Crystal & Space group & Method & Sc 3d orbital occupancy per atom & DOS-weighted average of E − E$_{F}$ over occupied Sc 3d states [eV] & Si 3p orbital occupancy per atom & DOS-weighted average of E − E$_{F}$ over occupied Si 3p states [eV] \\
\hline
CaScSi$_{2}$ & Amm2 & r²SCAN & 1.9 & -1.61 & 3.4 & -2.99 \\